Computed values

[r²SCAN] trigonal BaSr2Zr3O9 [P-3m1]: E_form = -3.61 eV per atom